crystal & space group & system & method & remark & result \\
\hline
TaB2 (tantalum diboride) & I41/amd & (100) surface, 9.5-Å-thick slab & HSE06 & - & D(E) averaged from about 0.2 eV below to about 0.2 eV above EF 0.180 states/eV per atom \\
SrNi4In2 & I4/mcm & - & rev-vdW-DF2 & - & D(E) averaged from about 0.4 eV below to about 0.4 eV above EF 0.915 states/eV per atom \\
Ta2W & I4/mmm & (001) surface, 14.6 Å film & HSE06 & - & D(E) averaged from about 0.2 eV below to about 0.2 eV above EF 0.624 states/eV per atom \\
ordered Fe2CoSn0.5Si0.5 & P-4m2 & - & LDA & - & D(E) averaged from about 0.4 eV below to about 0.4 eV above EF 0.872 states/eV per atom; near-EF spin polarization -23.73 %; largest local magnetic moment (spin contribution) 2.610 μB \\
RhAsTe & P21/c & - & MACE-MPA-0 (machine-learned potential) & - & frequency of the lowest Γ-point optical mode (negative values denote imaginary frequencies) 72.45 cm⁻¹ \\
BaCuSe2(001) surface & P4/nmm & 9.4-Å-thick slab & r2SCAN & - & specific surface energy 0.29 J/m² \\
Ta3In2Se6 & R32 & - & PBEsol & - & D(E) averaged from about 0.4 eV below to about 0.4 eV above EF 0.328 states/eV per atom; arithmetic mean of the Voigt and Reuss shear moduli 34.71 GPa; Hill-averaged Young's modulus 86.31 GPa; C11 131.3 GPa; C12 32.78 GPa; C13 24.23 GPa \\
L11 PtCu & - & Sn atom occupying a Pt lattice site (Sn_Pt), 1 out of 16 & HSE06 & - & substitution energy -0.13 eV \\
Sr4Pt2Pd & R-3m & - & PET-OMat-S (machine-learned potential) & - & compression modulus 39 GPa \\
Pt2AgS3 & P-3m1 & neutral S-on-Pt antisite (6-fold site), 36-atom cell, from the pure elements & SCAN & doubtful: it includes the strain energy of another functional's geometry & defect formation energy 2.50 eV \\
FeCo4Ge & C2/m & (100) surface, 14.9 Å film & HISS & doubtful: the cells may be in different spin or electronic states, so their differences needn't come from the stated change & D(E) averaged from about 0.2 eV below to about 0.2 eV above EF 0.146 states/eV per atom; near-EF spin polarization 46.98 %; largest local magnetic moment (spin contribution) 3.203 μB \\
Rh2CoAl & - & (11-20) film, thickness ≈ 8 Å, Ni substituted for the outermost Al & HSE06 & doubtful & workfunction 4.31 eV \\